Computed values

| compound | space group | system | functional | remark | result |
|---|---|---|---|---|---|
| ordered Cd$_{0.25}$Zn$_{0.75}$Se(001) surface | P$\bar{4}$m2 | outermost layer a half layer of Zn, subsurface Se, Zn, Se and Cd, from the bulk band edges | r2SCAN+rVV10 | - | ionization potential 5.7 eV |
| zinc-blende gallium phosphide | F$\bar{4}$3m | nitrogen–vacancy complex (N$_{P}$–V$_{Ga}$) | HSE06 | N_P–v_Ga can rearrange into a lower defect; shallow levels aren't counted | upper limit of the stable charge-state range 0 e; most negative thermodynamically stable charge state -3 e |
| wurtzite ZnO | P63mc | Cu on Zn's site next to a vacancy of Zn | HSE06 | - | (+/0) level relative to the valence band maximum 0.37 eV; (+/0) level's depth below the conduction band minimum 2.16 eV; (0/-) level relative to the valence band maximum 0.74 eV; (0/-) level's depth below the conduction band minimum 1.79 eV; (-/2-) level relative to the valence band maximum 1.17 eV; (-/2-) level's depth below the conduction band minimum 1.36 eV |
| GaS$_{3}$Y | Ama2 | neutral sulfur vacancy (V$_{S}$), site 4b at 0.25 0.39 0.71, S-rich | r2SCAN+rVV10 | - | formation energy 3.0 eV |